At the TASK level, O_i near the SiO2/Si-strained Si0.75Ge0.25(110) interface (3.3 Å deep in the amorphous SiO2 measured from interface #1, number of Si bonds 2 for charge 0 e and 2 for charge -2 e) (remark: one site in one model; its rebonding leaves an atom further out short of a bond; the same calculation in HSE06 missed its lab check) shows a defect transition level (0/-1) above EV of Si0.75Ge0.25 of 0.23 eV.